DFT results

mBEEF run on ordered PbSnSe0.5STe0.5 (Pmmm, orthorhombic) (remark: doubtful: the cell and its end members may not have kept one structure) finished: mixing energy relative to Pb2Sn2Se3Te and Pb2Sn2S3Te in the Pmmm structure = 8.326 meV atom⁻¹
optB86b-vdW run on ordered PbSnSeS0.5Te0.5 (Pmmm, orthorhombic) (remark: doubtful: the cell and its end members may not have kept one structure) finished: mixing energy relative to Pb2Sn2Se3Te and Pb2Sn2S3Te in the Pmmm structure = 0.770 meV atom⁻¹